DFT results

(0001) hexagonal InC surface (#194), 10.0 Å film by GGA-PBEsol → mean distance to the nearest neighbour 2.218 Å, distance between the film's outermost nuclei 7.543 Å, shortest distance between two atoms 2.215 Å
(100) tetragonal V2Al5 surface (#127), 4.5 Å film by GGA-PBEsol → mean distance to the nearest neighbour 2.588 Å, distance between the film's outermost nuclei 4.037 Å, shortest distance between two atoms 2.561 Å
(110) columbium surface, 13.9 Å film by GGA-PBEsol → mean distance to the nearest neighbour 2.775 Å, distance between the film's outermost nuclei 11.36 Å, shortest distance between two atoms 2.757 Å
(11-20) trigonal ordered Mg0.5Zn0.5Se surface (#156), 4.1 Å film by GGA-PBE → mean distance to the nearest neighbour 2.434 Å, distance between the film's outermost nuclei 2.553 Å, shortest distance between two atoms 2.406 Å
(100) tetragonal ordered Mg0.5Zn0.5F2 surface (#113), 4.7 Å film by GGA-PBE → mean distance to the nearest neighbour 1.954 Å, distance between the film's outermost nuclei 4.348 Å, shortest distance between two atoms 1.935 Å
(100) orthorhombic copper disulphide surface (#58), 9.4 Å film by GGA-PBE → mean distance to the nearest neighbour 2.154 Å, distance between the film's outermost nuclei 8.692 Å, shortest distance between two atoms 2.045 Å
LaSi2TaO8 (I-4m2), (100) surface, 3.5 Å film by GGA-PBE → mean distance to the nearest neighbour 1.734 Å, distance between the film's outermost nuclei 2.610 Å, shortest distance between two atoms 1.616 Å
(100) ε-Ag3Sn surface (#59), 4.8 Å film by GGA-PBEsol → mean distance to the nearest neighbour 2.914 Å, distance between the film's outermost nuclei 2.541 Å, shortest distance between two atoms 2.908 Å
ordered GeSe0.5S0.5, atomically thin sheet by GGA-PBE → mean distance to the nearest neighbour 2.463 Å, height between the outermost atoms 2.574 Å, lattice constant a 5.771 Å, lattice constant b 5.779 Å, mean distance from Se to its 3 nearest neighbours 2.621 Å, mean distance from S to its 3 nearest neighbours 2.468 Å
(11-20) rhombohedral ordered Ga0.5Al0.5N surface (#160), 4.7 Å film by GGA-PBEsol → mean distance to the nearest neighbour 1.836 Å, distance between the film's outermost nuclei 3.268 Å, shortest distance between two atoms 1.798 Å
(100) orthorhombic ordered Ge0.5Si0.5O2 surface (#31), 4.2 Å film by GGA-PBEsol → mean distance to the nearest neighbour 1.688 Å, distance between the film's outermost nuclei 4.829 Å, shortest distance between two atoms 1.527 Å
(0001) hexagonal close-packed lanthanum metal surface, 11.9 Å film by r²SCAN → mean distance to the nearest neighbour 3.591 Å, distance between the film's outermost nuclei 8.942 Å, shortest distance between two atoms 3.591 Å
(110) cubic CsRbGeF6 surface (#216), 9.5 Å film by GGA-PBE → mean distance to the nearest neighbour 2.104 Å, distance between the film's outermost nuclei 8.700 Å, shortest distance between two atoms 1.817 Å
(11-20) AlB2-type titanium diboride surface (#191), 6.0 Å film by GGA-PBEsol → mean distance to the nearest neighbour 1.913 Å, distance between the film's outermost nuclei 4.548 Å, shortest distance between two atoms 1.699 Å
(11-20) rhombohedral distrontium nitride surface (#166), 9.5 Å film by GGA-PBEsol → mean distance to the nearest neighbour 2.406 Å, distance between the film's outermost nuclei 7.639 Å, shortest distance between two atoms 2.326 Å
(110) orthorhombic TiSnS4 surface (#74), 7.5 Å film by GGA-PBEsol → mean distance to the nearest neighbour 2.382 Å, distance between the film's outermost nuclei 5.691 Å, shortest distance between two atoms 2.313 Å
Cd2SeTe (P3m1), (11-20) surface, 6.7 Å film by GGA-PBEsol → mean distance to the nearest neighbour 2.631 Å, distance between the film's outermost nuclei 4.985 Å, shortest distance between two atoms 2.562 Å
(101) tetragonal CaCdF4 surface (#123), 9.5 Å film by GGA-PBE → mean distance to the nearest neighbour 2.356 Å, distance between the film's outermost nuclei 7.953 Å, shortest distance between two atoms 2.345 Å
SnCuO2 (P4mm), sheet, 1 layer by PBE+D3(BJ) → mean distance to the nearest neighbour 2.022 Å, height between the outermost atoms 1.557 Å, lattice constant a 3.821 Å
(001) tetragonal Na4IrO4 surface (#87), 7.0 Å film by GGA-PBEsol → mean distance to the nearest neighbour 2.077 Å, distance between the film's outermost nuclei 4.742 Å, shortest distance between two atoms 1.914 Å
(110) tetragonal tin(IV) oxide surface (#122), 10.3 Å film by GGA-PBE → mean distance to the nearest neighbour 1.990 Å, distance between the film's outermost nuclei 6.957 Å, shortest distance between two atoms 1.961 Å
(0001) α-quartz germanium oxide surface (#152), 7.7 Å film by GGA-PBE → mean distance to the nearest neighbour 1.784 Å, distance between the film's outermost nuclei 5.626 Å, shortest distance between two atoms 1.757 Å
(110) cubic cupric selenide surface (#216), 7.6 Å film by GGA-PBEsol → mean distance to the nearest neighbour 2.284 Å, distance between the film's outermost nuclei 6.102 Å, shortest distance between two atoms 2.270 Å
PrFe2GaSb (I4mm), (100) surface, 4.1 Å film by DFT-LDA (remark: doubtful) → mean distance to the nearest neighbour 2.403 Å, distance between the film's outermost nuclei 3.554 Å, shortest distance between two atoms 2.287 Å
MnP-type PdSi (Pnma), (010) surface, 10.4 Å film by GGA-PBEsol → mean distance to the nearest neighbour 2.391 Å, distance between the film's outermost nuclei 8.416 Å, shortest distance between two atoms 2.346 Å
PtNiSi (I-4m2), (100) surface, 7.8 Å film by GGA-PBEsol → mean distance to the nearest neighbour 2.336 Å, distance between the film's outermost nuclei 5.928 Å, shortest distance between two atoms 2.311 Å
(110) orthorhombic ScTaFe surface (#69), 4.5 Å film by GGA-PBEsol (remark: doubtful) → mean distance to the nearest neighbour 2.370 Å, distance between the film's outermost nuclei 3.779 Å, shortest distance between two atoms 2.289 Å
Ta2V (Fmmm), (001) surface, 13.3 Å film by GGA-PBEsol → mean distance to the nearest neighbour 2.622 Å, distance between the film's outermost nuclei 10.74 Å, shortest distance between two atoms 2.596 Å
(11-20) hexagonal ordered Ta0.5Nb0.5N surface (#187), 8.9 Å film by GGA-PBEsol → mean distance to the nearest neighbour 2.103 Å, distance between the film's outermost nuclei 7.344 Å, shortest distance between two atoms 2.004 Å
RhCoAs (Pnma), (010) surface, 3.8 Å film by GGA-PBE → mean distance to the nearest neighbour 2.421 Å, distance between the film's outermost nuclei 2.418 Å, shortest distance between two atoms 2.384 Å
(100) monoclinic ordered Mg0.8Zn0.2O surface (#12), 17.2 Å film by GGA-PBEsol → mean distance to the nearest neighbour 2.025 Å, distance between the film's outermost nuclei 16.23 Å, shortest distance between two atoms 1.866 Å
(001) ε-FeSi-type nickel monosilicide surface, 11.3 Å film by GGA-PBE → mean distance to the nearest neighbour 2.334 Å, distance between the film's outermost nuclei 9.976 Å, shortest distance between two atoms 2.275 Å